| formula | space group | case | functional | remark | result |
|---|---|---|---|---|---|
| ordered PbSe0.5S0.5 | - | 2D form | HSE06@PBE | - | computed band-gap energy 1.82 eV |
| orthorhombic ordered Ge0.5Si0.5O2(100) slab | Pmn21 | 8.4 Å thick film | DFT-PBE | doubtful: it includes the strain energy of another functional's geometry | surface energy per unit area 1.94 J m⁻² |
| tetragonal AuTl2 | I4/mcm | Pb_Tl, 25% Pb doping | r2SCAN+D3(BJ) | - | DOS near EF (about ±0.4 eV) 0.412 states/eV per atom |
| monoclinic In2GaSb2As | Cm | Al_Ga, site fraction 1/6 | DFT (r2SCAN) | - | computed highest occupied to lowest unoccupied eigenvalue gap 0.115 eV |
| monoclinic ScCu2InO4 | C2/m | - | DFT-PBEsol | doubtful: it includes the strain energy of another functional's geometry | heat of formation -1.75 eV/atom |
| rhombohedral Al7AsSb6 | R3m | V_Al^{0} (site 3 of 7), 42-atom host supercell | DFT (r2SCAN) | doubtful: the moment doesn't fit the electron count, so bands are partly filled on this k-mesh | total magnetic moment per cell 1.222 μ_B; maximum local spin moment 0.163 μ_B |
| rhombohedral ordered In0.5Ga0.5P0.5As0.5(11-20) slab | R3m | 10.3 Å thick film | SCAN | - | VBM depth below vacuum 5.23 eV |
| monoclinic ordered W0.6Mo0.4(110) slab | C2/m | 4.2 Å thick film | PET-OMAD-S (machine-learned potential) | - | surface energy per unit area 3.35 J m⁻² |
| monoclinic Al5InP4As2 | Cm | - | PBE+D3(BJ) | doubtful: it includes the strain energy of another functional's geometry | In3P2As–Al3P2As mixing energy (Cm endmembers as reference) 18.90 meV/atom |
| rhombohedral Ca3La3Pb2 | R-3m | Ca_La^{0}, 32-atom host supercell | DFT (r2SCAN) | - | mean outward relaxation of the nearest neighbours around the defect 0.012 Å; maximum displacement of a host atom from its unrelaxed position 0.097 Å |
| wurtzite BeO | P63mc | V_Be^{0}, beryllium-rich, 36 atoms/cell | DFT-PBEsol | - | E_f 8.85 eV |
| orthorhombic ordered In0.8Ga0.2As | Imm2 | - | DFT (LDA) | - | V/N 26.5 A^3/atom |